Simulation summary

When the reaction C3H7O* + H* → iPrOH at a full inhibitor layer of isopropanol (bound by iPrOH + OH* → C3H7O* + H2O; 5.0 per nm²) on amorphous HfO2 with 6.7 OH per nm² (1.19 nm² cell) is calculated with r2SCAN+rVV10 (remark: one patch of a glass that a learned potential made), the Bader charge of the reacting Hf atom at the transition state is 2.71 e and the Bader charge of the reacting H atom at the transition state is 0.61 e.